Q: What does r2SCAN+SOC give for Te substituting for P (4-fold site) in BaCu2P2 [Cmme] (1 in 12) (remark: doubtful: it includes the strain energy of another functional's geometry)?
A: The substitution energy is 0.37 eV.